According to DFT-LDA, antipolar orthorhombic (Pbca) HfO2 with Ga on 9.38% of the cation sites and P on 9.38% of the cation sites (stress-free, one quasi-random Hf26Ga3P3O64 cell) (remark: not checked against measurements) has an energy relative to the monoclinic phase of 153.6 meV per formula unit. At the r2SCAN meta-GGA level, ZrO2, tetragonal, S.G. P42/nmc, cation sites 6.25% Ga and 6.25% V (0 GPa, Zr28Ga2V2O64 quasirandom supercell, single configuration) (remark: the same calculation in r2SCAN+rVV10 missed its lab check; the tetragonal cell is distorted, and is tetragonal only on average) shows an energy relative to the monoclinic phase of 7.3 meV per formula unit.